First-principles data

| crystal | symmetry | system | functional | remark | result |
|---|---|---|---|---|---|
| CuAu-ordered Ga₂PAs | P4̄m2, tetragonal | +2% biaxial (001) strain at constant perpendicular cell length | DFT-PBEsol | doubtful: the k-mesh, or the interpolation on it, may be too coarse | mean electronic relative permittivity 13.36 |
| Be₃ZnS₂Te₂ | P3m1, trigonal | - | AK13 | - | mean electronic relative permittivity 5.892; long-wavelength refractive index (mean over directions) 2.427; birefringence (extraordinary less ordinary index) -0.001 |